With DFT (r2SCAN), we obtain for a molybdenum atom occupying a gallium lattice site (MoGa) in monoclinic Ga2O3 (gallium site having 4 oxygen neighbours, mean distance 1.84 Å, excess of spin-up over spin-down worth 0 μB at charge +3 and 1 μB at charge +2, charge +2 relaxed to a metastable form) (remark: from an extrapolated curve; such barriers missed their lab check, and real ones can be far lower) a classical barrier for electron capture at charge state +3 (configuration-coordinate diagram) of 0.18 eV.

Calculations on Mn migration by the vacancy mechanism in MoC (P-6m2) (on C's site, paired with a vacancy of C) with RPBE on r2SCAN geometries (remark: the same calculation in r2SCAN missed its lab check) yield a Q at fixed vacancy concentration of 2.06 eV.

With ωB97X-D3(BJ), we obtain for gaseous PtCp2 (name: bis(cyclopentadienyl)platinum) a shortest distance from the central platinum atom to a ligand carbon atom of 2.124 Å, a longest Pt(center)–C(ligand) distance of 2.755 Å and a Cp–Pt–Cp bond angle of 180 deg.

Calculations on oxygen vacancy (V_O) in amorphous indium lanthanum oxide with In:La = 5:1 (average over sites) with HISS (remark: a learned potential made the glass; not checked against measurements; some of its traps are shallow in r2SCAN, and may ionise in a larger cell; at some sites another trap is over 1 eV lower) yield a trap depth Ec − Et (2+/0) of -0.14 eV, an EC − ε(+2/0) after any downhill hop in each charge state of -0.26 eV and an EC − ε(+2/0), both charge states at one site of -0.02 eV.

With r2SCAN+rVV10, we obtain for GaN (wurtzite), Gd content 33.3% of cation sites (film orientation (0001), 0% biaxial strain, single quasi-random Ga32Gd16N48 supercell, lowest unconstrained path located for switching 48 formula units) (remark: not checked against measurements) an energy barrier for polarization reversal of 49.7 meV per formula unit.

Calculations on S substituting for one N atom in the outermost layer of the TiN(100) surface (S moves off-site on relaxation) with BEEF-vdW on rescaled rev-vdW-DF2 geometries (remark: the same calculation in rev-vdW-DF2 missed its lab check on pure metals) yield a substitution energy (S taken from gaseous H2S minus H2, N returned to gaseous NH3 minus 3/2 H2) of -1.17 eV and an E_seg (vs. equivalent site 4.3 Å deep, negative when this site is preferred) of -3.59 eV.

Calculations on an O atom (bonded to 1 In, 1 Ga and 2 Zn at 1.93 to 2.30 Å) in amorphous 2:1:3 indium-gallium-zinc oxide (quenched sample no. 5, free of defects) with DFT (r2SCAN) (remark: such values missed their lab check; a learned potential made the glass) yield a NQCC C_Q for ¹⁷O of -1.95 MHz and a quadrupolar asymmetry of 0.76.

Calculations on a single Au adatom on Ti(0001) under 3% of biaxial compression with RPBE (remark: the same calculation in r2SCAN+rVV10 missed its lab check on metal adatoms; the program warned about an electronic state; the clean slab's structure differs between functionals) yield an adsorption energy relative to the free atom (negative = bound) of -3.651 eV.

With DD-r2SCAN, we obtain for an arsenic–beryllium defect pair (AsGa–BeGa) in ZB GaAs (lowest-energy structure taken separately for each charge) a relaxation volume for q = -1, EF at the VBM of -1.6 Å3, a relaxation volume of the defect with charge -1, electron chemical potential at the CBM of -19.9 Å3, a (dE_f/dε_∥)_min over orientations, (001) biaxial strain, tension positive, q = -1, EF = E_VBM of 6 meV/%, a largest (most positive) strain derivative of the formation energy among defect orientations, (001) biaxial tension, charge state -1, Fermi level at the valence band maximum of 10 meV/%, a dE_f/dε for uniaxial stress ∥ [110] (ε > 0 in tension, q = -1, EF = E_VBM, min. over orientations) of -5 meV/% and a max ∂E_form/∂ε for [110] uniaxial stress, tension positive, maximum taken over orientations, charge state q = -1, εF = VBM of 15 meV/%.

Calculations on an iron atom occupying a boron lattice site (FeB) in Al7 B1 N8 (Cm) (ordered phase of the alloy) with DD-RSH-CAM (remark: less sure for a partly filled d or f shell; the carriers may be the host's own; a charge may not be stable; this method missed its lab check) yield a trap level Et − Ev (-/3-) of 5.50 eV and a trap depth Ec − Et (-/3-) of 0.39 eV.

Calculations on the band of the wag of NH2 bonded to Si (the higher in wavenumber of 2 such; one mode per cell) at the reacting site after the step N-H* + HfCl4 → N-HfCl3* + HCl on β-Si3N4(10-10) surface terminated with 4.5 NH2 and 4.5 NH per nm² (1.3 nm² supercell) with DFT (PBEsol) (remark: not checked against measurements; the product may have lower forms) yield an integrated IR absorption intensity per cell, polarised along the surface normal of 35 km/mol.

Calculations on a fluorine–nitrogen defect pair (FO–NO) in hexagonal La2O3 (P-3m1) (charge -1, spin 1/2, on the O site with 6 La at a mean 2.73 Å and the O site with 4 La at a mean 2.39 Å, about Cs symmetry, nucleus: La with 7 O at 2.36 to 2.90 Å, with the most spin, mean of 2 alike) with PBEsol on HSE06 geometries (remark: this charge is never the stable one; the defect's images may have set the spin's place) yield a Voronoi atomic spin population ρ of 0.091 electrons.

Calculations on an O atom (bonded to 2 Ga and 2 Zn; 3.30 Å from the defect) at an O vacancy (charge +2; the missing O was bonded to 1 In, 1 Ga and 2 Zn; nearest metals Zn at 2.2 Å, Zn at 2.4 Å, Ga at 2.5 Å, In at 2.6 Å and Ga at 3.5 Å) in amorphous InGaZnO4 with HSE06 on r2SCAN geometries (remark: such values missed their lab check; a learned potential made the glass) yield a NQCC C_Q for ¹⁷O of -4.68 MHz.

With LAK on r2SCAN geometries, we obtain for an In atom (bonded to 5 O and 1 H; to 6 O without the defect; 2.11 Å from the defect) at an O vacancy holding one H (charge +1; as H on metal; the missing O was bonded to 3 In and 1 Zn; nearest metals In at 2.1 Å, In at 2.2 Å, In at 2.5 Å, Zn at 2.7 Å and In at 3.6 Å) in amorphous In-Zn oxide (In:Zn = 2:1) (remark: such values missed their lab check, which had only other elements; a learned potential made the glass; includes a lasting rearrangement of the glass) a ¹¹⁵In quadrupole coupling C_Q (eQV_zz/h) of 165 MHz.

With r2SCAN-D4//ωB97X-D3(BJ), we obtain for the gas-phase dissociative electron attachment e⁻ + WCl5(NHtBu) → WCl5⁻ + NHtBu (remark: not checked against measurements) a reaction threshold energy from thermochemistry at 0 K of -0.88 eV.

Calculations on a lone Pd adatom on stepped Zn(0001) at the B step (triangular microfacet) with transition-state theory on PBEsol with r2SCAN+rVV10's prefactor (remark: the same calculation in r2SCAN+rVV10 missed its lab check on barriers; the adatom is metastable, as it's lower once it enters or rearranges the surface; the prefactor is assumed, and may be tenfold off) yield a hopping rate per path along the step edge, at its foot, at 25 °C of 1.8e+09 s⁻¹, a hopping rate per path along the step edge, at its foot, at 100 °C of 7.3e+09 s⁻¹, a hopping rate per path along the step edge, at its foot, at 250 °C of 3.5e+10 s⁻¹ and a hopping rate per path along the step edge, at its foot, at 400 °C of 8.4e+10 s⁻¹.

Calculations on polar orthorhombic (Pca21) HfO2 with Lu on 6.25% of the cation sites and compensating vacancies on 1.56% of the O sites ((111) film at +2% biaxial strain, one quasi-random Hf30Lu2O63 cell, single domain, axis 1 the long one and 3 along the polarization as counted from fluorite) with DFT (r2SCAN) (remark: not checked against measurements) yield a piezoelectric stress coefficient e33 of -1.38 C/m2, a piezoelectric stress coefficient e31 of -2.96 C/m2, a piezoelectric stress coefficient e32 of -1.79 C/m2, a piezoelectric stress coefficient e15 of -0.50 C/m2 and a piezoelectric stress coefficient e24 of 0.59 C/m2.

With r2SCAN+rVV10//rev-vdW-DF2, we obtain for the reaction Si3H8* → SiH3SiH2* + SiH3* on Co/Si-terminated CoSi(100) precovered with 1.9 (EtCp) per nm² (1.56 nm² surface supercell) (remark: the same calculation in rev-vdW-DF2 missed its lab check on clean surfaces' barriers; the slab's lower magnetic state isn't used; the clean surface's cell may differ in width) an ETS(covered) − ETS(clean), both relative to the gas phase of 0.65 eV.

Calculations on tantalum on the silicon site at the undissociated screw dislocation in Si (Fd-3m) (Burgers vector 1/2⟨110⟩, line along ⟨110⟩, core structure: glide set, reconstructed with a double period, one defect per 15.4 Å of line) with HSE06 on r2SCAN geometries (remark: the same calculation in r2SCAN missed its lab check) yield an Eb to the dislocation (Eb > 0 attractive), EF − E_VBM = 0.22 eV of 1.56 eV and an Eb to the dislocation (Eb > 0 attractive), EF − E_VBM = 0.95 eV of 1.60 eV.

Calculations on a cobalt atom occupying a silicon lattice site (CoSi) in zinc-blende SiGe (an ordered alloy, charge -1, spin 1, about Cs symmetry, nucleus: Si with 4 Ge at 2.39 to 2.41 Å, 3.92 Å from the atom with the most spin, mean of 2 alike) with hybrid DFT (HSE06) (remark: the isotropic part lacks core polarization) yield an isotropic hyperfine constant a(²⁹Si) of -8.13 MHz and a b(²⁹Si) (A∥ = a + 2b) of -0.79 MHz.

With DD-r2SCAN, we obtain for a nitrogen–sodium defect pair (NO–NaMg) in rock-salt MgO (lowest-energy structure taken separately for each charge) (remark: not checked against measurements) a relaxation volume for q = +3, EF at the VBM of 24.2 Å3 and a relaxation volume of the defect with charge +3, electron chemical potential at the CBM of 55.3 Å3.

Calculations on adsorbed SiHCl3 → adsorbed SiHCl2 + adsorbed Cl on Ni/Si-terminated NiSi(111) bearing 1.3 iPr-amd ligands per nm² (1.54 nm² cell, iPr-amd: N,N'-diisopropylacetamidinate) with RPBE//rev-vdW-DF2 (remark: a lower path, on which other bonds change too, may exist; the reactant is unbound in this method, so this means little) yield an energy barrier for the surface reaction from the adsorbed initial state of 1.74 eV.

With r2SCAN+rVV10//rev-vdW-DF2, we obtain for dissociation of adsorbed SiH2OC(CF3)(CHC(CF3)(O)) into adsorbed SiHOC(CF3)(CHC(CF3)(O)) and an adsorbed H atom on the (100) surface of Rh (remark: not checked against measurements) a reaction energy at infinite separation of the adsorbed species of -1.13 eV.

Calculations on a Si dangling bond (backed by two Si and one Ge, a model of the Pb1 centre) with added S near the interface of SiO2 layer on Si0.75Ge0.25(001) strained to match silicon in-plane (1.0 Å from interface 1 on the Si0.75Ge0.25 side) with hybrid DFT (HSE06) (remark: one site in one model; the passivant also bonds to other atoms; its rebonding leaves an atom further out short of a bond; its depth differs with its charge; this method missed its lab check) yield an a_iso (73Ge, atom with the most spin, q = 0) of -137.3 MHz.